{"compound": "Cd3Hg3Se5Te", "space_group": "P3m1", "system": "(10-10) plane strained biaxially by -1%", "method": "Stillinger-Weber (force field)", "remark": "without LO-TO splitting", "ω_max(Γ) [cm⁻¹]": 254}
{"compound": "AgScI4", "space_group": "I-4", "system": "at a pressure of 3 GPa", "method": "r2SCAN", "remark": "without LO-TO splitting", "ω_max(Γ) [cm⁻¹]": 275}
{"compound": "AgPbIrH6", "space_group": "P3m1", "method": "PBEsol", "remark": "without LO-TO splitting", "ω_max(Γ) [cm⁻¹]": 2014}
{"compound": "Ba2AuAs", "space_group": "Fm-3m", "system": "on the lattice of Ba2AuSb", "method": "HSE06", "remark": "without LO-TO splitting", "ω_max(Γ) [cm⁻¹]": 78}
{"compound": "TaPd2", "space_group": "Immm", "system": "(001) plane strained biaxially by +3.6%", "method": "HSE06", "remark": "without LO-TO splitting", "ω_max(Γ) [cm⁻¹]": 212}
{"compound": "HfPdZn4", "space_group": "P4/mmm", "method": "N12", "remark": "without LO-TO splitting", "ω_max(Γ) [cm⁻¹]": 181}
{"compound": "In4BiSb3", "space_group": "P-43m", "method": "MACE-MPA-0 (machine-learned potential)", "remark": "without LO-TO splitting", "ω_max(Γ) [cm⁻¹]": 168}
{"compound": "HfSe2", "space_group": "Pca21", "method": "r2SCAN", "remark": "without LO-TO splitting", "ω_max(Γ) [cm⁻¹]": 234}
{"compound": "ordered ZnS0.5Se0.25Te0.25", "space_group": "Pm", "system": "+0.8% strain applied along the [100] axis", "method": "PBEsol", "remark": "without LO-TO splitting", "ω_max(Γ) [cm⁻¹]": 310}
{"compound": "ordered K0.5Rb0.5AlS2", "space_group": "Pm", "method": "PBEsol", "remark": "without LO-TO splitting", "ω_max(Γ) [cm⁻¹]": 531}
{"compound": "K2CdGeS4", "space_group": "I-4", "method": "PBEsol", "remark": "without LO-TO splitting", "ω_max(Γ) [cm⁻¹]": 379}
{"compound": "In2GeTe", "space_group": "I-42d", "system": "(001) plane strained biaxially by +0.8%", "method": "PET-MAD-S 1.6 (machine-learned potential)", "remark": "without LO-TO splitting", "ω_max(Γ) [cm⁻¹]": 240}